Simulation summary

6-layer stack of BN in Ab Ca Ab Bc Ab Bc stacking, sites lettered from the bottom, anions in capitals
functional: optB86b-vdW
remark: not checked against measurements
vertical distance between the adjacent surface atomic planes of layers 1 and 2, counted from the bottom: 3.255 Å
vertical distance between the adjacent surface atomic planes of layers 2 and 3, counted from the bottom: 3.247 Å
vertical distance between the adjacent surface atomic planes of layers 3 and 4, counted from the bottom: 3.248 Å
vertical distance between the adjacent surface atomic planes of layers 4 and 5, counted from the bottom: 3.246 Å
vertical distance between the adjacent surface atomic planes of layers 5 and 6, counted from the bottom: 3.255 Å